First-principles data

Q: What does PBE give for AlGaInAs₃ (space group P3m1, trigonal)?
A: The bulk modulus is 55 GPa.

Q: What does PBEsol give for PbSi11 (space group P3m1)?
A: The bulk modulus is 83 GPa.

Experiment gives Ge (Fd-3m) a bulk modulus of 77.2 GPa (diamond, 298 K).
Task: estimate the GFN1-xTB (tight binding) result for diamond-cubic Ge.
Answer: bulk modulus 69 GPa

In experiments on GaAs (F-43m), the bulk modulus is 75.5 GPa (300 K, adiabatic).
Task: estimate the GFN1-xTB (tight binding) result for wurtzite GaAs (space group P6₃mc, hexagonal).
Answer: bulk modulus 55 GPa

Task: estimate the MACE-MPA-0 (machine-learned potential) result for Hf₂LaKO₆ (space group P4/mmm, tetragonal).
Answer: bulk modulus 172 GPa

Q: What does SevenNet-0 (machine-learned potential) give for Ag₂Se (space group Cmce, orthorhombic)?
A: The bulk modulus is 55 GPa.

Task: estimate the PBEsol result for Ba2InSbO6 (space group P4/mmm).
Answer: bulk modulus 134 GPa

Task: estimate the PET-MAD-S 1.6+D3(BJ) (machine-learned potential) result for AlBNSb (space group P-6m2).
Answer: bulk modulus 72 GPa

In the lab, SrTiO3 (Pm-3m) shows a bulk modulus of 183 GPa (cubic, polycrystal, 293 K, isotropic average from single-crystal data).
Q: What does PBE give for cubic SrTiO3 (space group Pm-3m)?
A: The bulk modulus is 169 GPa.

Task: estimate the PET-OMAD-S (machine-learned potential) result for GePb3 (space group P2/m).
Answer: bulk modulus 38 GPa

Task: estimate the MACE-MPA-0 (machine-learned potential) result for Zn₂MgS₂Te (space group Imm2, orthorhombic).
Answer: bulk modulus 51 GPa

Q: What does PBE+D3(BJ) give for ordered AlTe₀.₅Se₀.₅ (space group R3m, rhombohedral)?
A: The bulk modulus is 28 GPa.

Task: estimate the PET-OMat-S (machine-learned potential) result for In₃Al₂As₃Bi₂ (space group R3m, rhombohedral).
Answer: bulk modulus 43 GPa

Task: estimate the PBE result for NbTaNa₂O₆ (space group R3, rhombohedral).
Answer: bulk modulus 112 GPa

Task: estimate the MACE-MPA-0 (machine-learned potential) result for YCu2InO4 (space group C2/m).
Answer: bulk modulus 113 GPa

Task: estimate the SevenNet-l3i5 (machine-learned potential) result for Ta2V3C5 (space group P-6m2).
Answer: bulk modulus 270 GPa

Q: What does PBEsol give for Al₂GaScN₄ (space group Pm, monoclinic)?
A: The bulk modulus is 180 GPa.

Q: What does PET-OMat-S (machine-learned potential) give for SnPdSb₂ (space group R3m, rhombohedral)?
A: The bulk modulus is 50 GPa.

Task: estimate the PBEsol result for BiTiSc₂O₆ (space group R3, rhombohedral).
Answer: bulk modulus 152 GPa

Q: What does PBE+D3(BJ) give for ordered AlSe₀.₇₅S₀.₂₅ (space group P3m1, trigonal)?
A: The bulk modulus is 32 GPa.

Task: estimate the PET-OMat-S+D3(BJ) (machine-learned potential) result for matlockite-type LaOCl.
Answer: bulk modulus 76 GPa

Task: estimate the MACE-MPA-0 (machine-learned potential) result for AlCuNiRu (space group P4mm, tetragonal).
Answer: bulk modulus 180 GPa

Task: estimate the r2SCAN result for L12 FePt₃ (space group Pm3̄m, cubic) (remark: not the ground state).
Answer: bulk modulus 247 GPa

Task: estimate the PET-MAD-S 1.6 (machine-learned potential) result for AlGa₂In₃P₆ (space group Cm, monoclinic).
Answer: bulk modulus 72 GPa